First-principles data

- LuYCl2Br4 in C2, No. 5: optB88-vdW (remark: doubtful) average electron effective mass 1.01 m_e
- Ba2LaAg6 in P6/mmm, (10-10) surface, 14.4 Å film: PBEsol surface energy per unit area 0.75 J/m²
- InZnRbAs2(100) surface in C2/m, No. 12, 6.7 Å thick layer: HSE06 conduction band minimum below the vacuum level 2.95 eV
- ordered AlP0.8Sb0.2(010) surface in Cm, No. 8, 7.9 Å thick layer: HSE06 ionization potential 5.97 eV
- D022 VPt3 in I4/mmm, Cu substituting for Pt (site 2 of 2), 1 in 24: PBEsol D(E) averaged from about 0.4 eV below to about 0.4 eV above EF 0.907 states/eV per atom, spin polarisation near the Fermi level 18.15 %, M_tot per cell 3.868 μ_B, largest atomic spin magnetic moment 0.539 μ_B
- Ni2TaS3 in P21/m, No. 11: HSE06+D3(BJ) computed band gap 0.00 eV
- Cu6Pd5Pt in C2/m, No. 12, Au incorporated on the Cu sublattice (AuCu) (next to 6 Pd and 2 Pt), 1 of 18 replaced: HSE06 (remark: doubtful: it includes the strain energy of another functional's geometry) substitution energy E_sub 0.41 eV
- U2AsN2 in P-3m1: PBEsol D(E) averaged from about 0.4 eV below to about 0.4 eV above EF 1.699 states/eV per atom, spin polarisation near the Fermi level 56.50 %, largest atomic spin magnetic moment 1.037 μ_B [experimental value: ordered moment = 1.3 μB (for U, 4.2 K)]
- Pb3Ba(0001) surface in R-3m, No. 166, 22.6 Å thick layer: r2SCAN+rVV10 work function φ 3.12 eV
- LaYBC2 in I4mm, (100) surface, 7.5 Å film: HSE06 computed band gap 0.15 eV
- NiCoCaSi2 in I-4m2, No. 119: HSE06 D(E) averaged from about 0.4 eV below to about 0.4 eV above EF 0.440 states/eV per atom
- LaZnAsN in P63mc, neutral N vacancy, 32-atom cell, from the pure elements: HSE06 (remark: doubtful: it includes the strain energy of another functional's geometry) defect formation energy -2.16 eV